First-principles data

Calculations on Ba2 C7 O1 [C2/m, #12] with r2SCAN yield a mean surface energy of the equilibrium morphology of 0.74 J m-2, a dominant facet family's share of the equilibrium crystal shape (ECS) area of 62 %, an ECS flatness of 3.9, an elongation of the Wulff shape of 1.09, a Wadell sphericity of the Wulff polyhedron of 0.67 and an E_f of a 5 nm nanoparticle of -0.507 eV per atom.

With r2SCAN+rVV10, we obtain for Y2Si2O7 [P21/m] a mean surface energy of the equilibrium morphology of 1.33 J m-2, a dominant facet family's share of the equilibrium crystal shape (ECS) area of 21 %, an ECS flatness of 1.13, an elongation of the Wulff shape of 1.03, a Wadell sphericity of the Wulff polyhedron of 0.93 and an E_f of a 5 nm nanoparticle of -3.411 eV per atom.